Simulation summary

| formula | symmetry | system | theory | remark | result |
|---|---|---|---|---|---|
| trigonal TaSnSSe₃ | P3m1 | - | optB88-vdW | - | DOS within ~0.2 eV of EF 0.393 states/eV per atom |
| monoclinic Y₂Pt₂Ga₃ | C2/m | - | rVV10 | - | DOS within ~0.2 eV of EF 0.625 states/eV per atom |
| orthorhombic Mg₂Pd₂Ga | Immm | - | LDA | - | DOS within ~0.2 eV of EF 0.361 states/eV per atom |
| B2 VRu | - | at 4 GPa | HISS | - | DOS within ~0.2 eV of EF 1.107 states/eV per atom; average Fermi velocity 4.375 10⁵ m/s |
| monoclinic Sr₂CdGeN | P2₁/m | - | vdW-DF2 | - | DOS within ~0.2 eV of EF 0.491 states/eV per atom |
| Ti5C2N3 | Immm | -1.5% biaxial strain in the (001) plane | r²SCAN | - | DOS within ~0.2 eV of EF 0.343 states/eV per atom; strain energy 8.935 meV/atom; average in-plane stress (tensile positive) -9.958 GPa |
| monoclinic Ti₂NbSiGe₅ | C2 | at 2 GPa | HSE06 | - | DOS within ~0.2 eV of EF 0.253 states/eV per atom |
| tetragonal Nb₅Mo₃ | P4/mmm | -2.4% uniaxial strain along [001] | LDA | - | DOS within ~0.2 eV of EF 0.815 states/eV per atom |
| NbCu2 | Fd-3m | - | HSE12 | - | DOS within ~0.2 eV of EF 0.464 states/eV per atom; spin polarization P close to the Fermi level -46.89 %; Voigt–Reuss–Hill shear modulus 50.14 GPa; Young's modulus (Voigt–Reuss–Hill average) 136.2 GPa; stiffness matrix element C11 263.8 GPa; stiffness matrix element C12 107.9 GPa |
| orthorhombic La₃Pd₂Ge₂ | Immm | - | GGA-PBEsol | - | DOS within ~0.2 eV of EF 0.878 states/eV per atom |
| rhombohedral Sc₂FeVO₆ | R3 | -0.8% biaxial strain in the (0001) plane | GGA-PBEsol | doubtful | DOS within ~0.2 eV of EF 0.379 states/eV per atom; spin polarization P close to the Fermi level -100 %; maximum spin magnetic moment on a single atom 3.437 μB; strain energy 1.476 meV/atom; average in-plane stress (tensile positive) -2.919 GPa |
| tetragonal In₅SiS₄ | I4/m | on the lattice of Sc5SiS4 | rMS-RPBEl | - | DOS within ~0.2 eV of EF 0.224 states/eV per atom |
| monoclinic BaAgCl₆ | C2/m | - | HSE06 | - | DOS within ~0.2 eV of EF 0.204 states/eV per atom |
| δ-Ni₅Ga₃ | - | - | GGA-PBEsol | - | DOS within ~0.2 eV of EF 0.480 states/eV per atom |
| hexagonal CoReAs₂ | P6₃/mmc | - | WC | - | DOS within ~0.2 eV of EF 0.658 states/eV per atom |
| tetragonal ZrIr₂Si₂ | I4/mmm | - | MS1 | - | DOS within ~0.2 eV of EF 0.330 states/eV per atom |
| orthorhombic SrLa₃Te₄ | Cmmm | - | TM | - | DOS within ~0.2 eV of EF 0.592 states/eV per atom |
| Ir7Ga | Fm-3m | - | vdW-DF-cx | doubtful | DOS within ~0.2 eV of EF 0.807 states/eV per atom |
| tetragonal Nb₅Mn | P4/mmm | - | WC | - | DOS within ~0.2 eV of EF 0.966 states/eV per atom |
| hexagonal Ta₄InSnC₂ | P-6m2 | - | r²SCAN | - | DOS within ~0.2 eV of EF 0.418 states/eV per atom; Voigt–Reuss–Hill shear modulus 91.92 GPa; Young's modulus (Voigt–Reuss–Hill average) 236.2 GPa; stiffness matrix element C11 289.2 GPa; stiffness matrix element C12 104.4 GPa; stiffness matrix element C13 143.4 GPa |
| cubic Cd₃HgS₄ | Pm-3m | - | r²SCAN+D3(BJ) | - | DOS within ~0.2 eV of EF 0.111 states/eV per atom |
| rhombohedral SrAg₃ | R-3m | - | optB88-vdW | - | DOS within ~0.2 eV of EF 0.351 states/eV per atom; average Fermi velocity 8.352 10⁵ m/s |
| cubic TaRu₂In | Fm-3m | +6.75% shear strain between [110] and [001] | LDA | doubtful: the average over energy may be far from the value at the Fermi level itself, and can even change the other way | DOS within ~0.2 eV of EF 0.116 states/eV per atom |
| Ti4NiAl5 | P4/mmm | - | MS1 | - | DOS within ~0.2 eV of EF 0.633 states/eV per atom |
| tetragonal Ba₂BiPbS₆ | P4/mmm | - | GGA-PBEsol | - | DOS within ~0.2 eV of EF 0.456 states/eV per atom |
| tetragonal PtNi₂CuCo₄ | P4mm | - | HSE06 | doubtful: the cell isn't fully relaxed | DOS within ~0.2 eV of EF 0.378 states/eV per atom; spin polarization P close to the Fermi level -43.56 %; maximum spin magnetic moment on a single atom 2.335 μB |
| tetragonal La₅As₄Bi | I4/mmm | -3% uniaxial strain along [110], other dimensions held | WC | - | DOS within ~0.2 eV of EF 0.104 states/eV per atom |
| trigonal Cu₂HfP₂ | P-3m1 | -1% biaxial strain in the (0001) plane | optB88-vdW | - | DOS within ~0.2 eV of EF 0.131 states/eV per atom; strain energy 2.562 meV/atom; average in-plane stress (tensile positive) -2.608 GPa |
| orthorhombic Ca₂Pd₂Zn | Immm | +3.6% shear strain between [010] and [100] | GGA-PBEsol | - | DOS within ~0.2 eV of EF 0.410 states/eV per atom; strain energy 3.078 meV/atom; τ 1.414 GPa |
| C40 vanadium disilicide | P6₂22 | +1% uniaxial strain along [0001] | TPSS | - | DOS within ~0.2 eV of EF 0.592 states/eV per atom |
| trigonal Al₂Ga₂N₃As | P3m1 | -3.6% uniaxial strain along [0001], other dimensions held | GGA-PBEsol | - | DOS within ~0.2 eV of EF 0.134 states/eV per atom; strain energy 15.31 meV/atom; applied uniaxial stress (σ > 0 for tension) -9.981 GPa |
| tetragonal Zr₅Te₄ | I4/m | +3% uniaxial strain along [100] | GGA-PBEsol | - | DOS within ~0.2 eV of EF 0.620 states/eV per atom; strain energy 5.240 meV/atom; applied uniaxial stress (σ > 0 for tension) 2.231 GPa |